At the r2SCAN+rVV10 level, MgPo [P6_3mc, hexagonal] shows a lattice thermal conductivity along the most conductive direction at 300 K (BTE, r2SCAN) of 6.31 W/m·K.
At the HSE06+D3 level, Rb2Na2Sn2Sb2BrCl [R3m] shows a calculated minimum direct band gap of 1.78 eV, a ρ_calc of 4.30 g/cc and a ΔE vs. competing phases of 39 meV atom⁻¹.
At the r2SCAN+rVV10 level, Si2TeSe3 [C2] shows an E_form of -0.4 eV/atom.
At the DFT-r2SCAN level, the Cs-Cd-In-Sn compound Cs6CdIn6Sn6 [R-3, rhombohedral] shows an E_form of -0.2 eV/atom.